First-principles data

tetragonal PrCuAl3 in I4mm; PBEsol; a-axis lattice constant: 4.205 Å; lattice parameter c: 10.48 Å; density ρ: 5.114 g/cm3; nearest-neighbor distance averaged over all atoms: 2.534 Å; min. internuclear distance: 2.350 Å
orthorhombic SiGe in Pmna, (1 0 0) surface plane, hydrogen-terminated film, 7.9 Å thick; HSE06@PBE; ionisation energy: 4.96 eV
orthorhombic IrNiSi2 in Pmm2, (1 1 0) surface plane, slab thickness = 6.7 Å; RPBE; N(E) within ~0.2 eV of E_F: 0.400 states/eV per atom
trigonal ScInAlN3 in P3m1; PBEsol; reciprocal of the direction-averaged inverse hole effective mass: 0.696 mₑ; Voigt–Reuss–Hill shear modulus: 127.2 GPa; aggregate Young's modulus Y (VRH): 318.3 GPa; C11: 405.1 GPa; C12: 134.3 GPa